DFT results

When K3NaH4 (space group Pm-3m) is calculated with PBEsol+D3 (remark: doubtful: the cell and its end members may not have kept one structure), the mixing energy relative to NaH and KH in the Fm-3m structure is 34.81 meV per atom.